Computed values

r²SCAN+SOC predicts that Zn<sub>3</sub>BeSTe<sub>3</sub> in #160 has a hole eff. mass (directional harmonic avg.) of 0.238 mₑ. hybrid DFT (HSE06) predicts that RuTi<sub>4</sub> in #87 has an atomic volume of 16 Å³/atom. DFT (r2SCAN) gives Ga2Al3O8 in C2/m (+2% biaxial strain in the (010) plane, other dimensions held) a lowest optical-branch frequency at the BZ center (negative for an imaginary mode) of 161.7 cm-1. DFT (PBEsol) predicts that Ta<sub>2</sub>YLuO<sub>8</sub> in #3 has a speed of sound (shear waves, polycrystal) of 2.883 km s⁻¹ and an elastic-constant Debye temperature T<sub>D</sub> of 419.6 K. hybrid DFT (HSE06) gives BeSiP2 in Pna21 a calculated lowest direct band-gap energy E<sub>dir</sub> of 2.049 eV. DFT (PBEsol) gives Li<sub>3</sub>Na<sub>3</sub>TePo<sub>2</sub> in #44 (under uniaxial strain of +2.25% in the [001] direction, other dimensions fixed) a lowest optical-branch frequency at the BZ center (negative for an imaginary mode) of 40.72 cm-1, an average ε<sub>∞</sub> of 5.215 and a long-wavelength index of refraction (isotropic average) of 2.284. DFT (PBEsol) predicts that normal spinel magnesium orthotitanate has a formation energy of -3.0 eV per atom. Measurements on it find a formation enthalpy of -2164 kJ/mol (298 K). DFT (r2SCAN) predicts that AlCo<sub>4</sub>Nb in #216 (+0.75% [001] uniaxial strain) has a density of states within about 0.2 eV of the Fermi energy of 1.173 states/eV per atom, a strain energy of 0.463 meV atom⁻¹ and a σ (uniaxial, tension positive) of 1.627 GPa. r²SCAN+SOC predicts that GaAu<sub>2</sub>Y<sub>3</sub> in #123 has a calculated bandgap energy of 0.0 eV. PET-OMat-S (machine-learned potential) gives AlCoB in P4/nmm an atomic volume of 10 Å³/atom. DFT (PBEsol) predicts that Ga<sub>2</sub>W<sub>5</sub>Hf in #115 has an atomic volume of 16 Å³/atom. DFT (r2SCAN) predicts that L12 TaCo3 in Pm-3m (+0.8% biaxial strain in the (111) plane) has a lattice constant a of 3.614 Å, a ρ<sub>calc</sub> of 12.58 g cm⁻³, an average nearest-neighbor distance ⟨d<sub>NN</sub>⟩ of 2.545 Å, a shortest Ta–neighbor distance in the first coordination shell of 2.545 Å, a maximum first-shell bond length around tantalum of 2.566 Å and a lattice strain perpendicular to the (111) planes of -0.426 %. When unstrained TaCo3 (α, Cu3Au type, Pm-3m) is measured, a = 3.647 Å (metastable phase, X-ray diffraction) and the density is 12.25 g/cm³ (X-ray density, metastable phase, X-ray diffraction). TASK gives CaHfSi2O7 in C2 a m<sub>e</sub>* of 2.37 mₑ. DFT (PBEsol) predicts that BaLa2Zn2 in Cmmm has an atomic volume of 30 Å³/atom. AM05 gives LiYLuF7 in Amm2 (remark: doubtful) a hole eff. mass (directional harmonic avg.) of 3.264 mₑ. DFT (r2SCAN) gives Sr2PbO4 in Cmce (on the lattice of Sr2SnO4) a highest Γ-point phonon frequency of the simulation cell of 767.6 cm-1. DFT (r2SCAN) gives ZrAuCu4 in F-43m (+1.6% biaxial strain in the (111) plane, other dimensions held) a lowest optical-branch frequency at the BZ center (negative for an imaginary mode) of 95.06 cm-1. DFT (r2SCAN) gives MgC2 in P42/mnm an atomic volume of 13 Å³/atom. DFT (r2SCAN) gives InNaCs<sub>2</sub>Cl<sub>4</sub> in #10 an atomic volume of 35 Å³/atom. optB88-vdW gives GeBi4Te7 in P-3m1 an atomic volume of 35 Å³/atom. PET-MAD-S 1.6 (machine-learned potential) gives lithium aluminum disulfide in #166 (remark: without LO-TO splitting) a highest phonon wavenumber at q = 0 (without LO–TO splitting) of 483 cm-1. DFT (PBEsol) predicts that ZnNbTiHf in #99 has an orientationally averaged ρλ figure of merit of 8.220 10⁻¹⁶ Ω m², a basal-plane ρλ of 6.690 10⁻¹⁶ Ω m², a ρλ figure of merit for c-axis transport of 15.15 10⁻¹⁶ Ω m² and a Poisson's ratio (Voigt–Reuss–Hill average) of 0.386. DFT (r2SCAN) predicts that Pd<sub>4</sub>Se in #114 (under uniaxial strain of +3.6% in the [001] direction, other dimensions fixed) (remark: without LO-TO splitting) has a highest phonon wavenumber at q = 0 (without LO–TO splitting) of 206 cm-1. DFT (PBEsol) gives ThNa<sub>2</sub>P<sub>2</sub> in #164 (+3% [0001] uniaxial strain) a low-frequency dielectric constant of 22.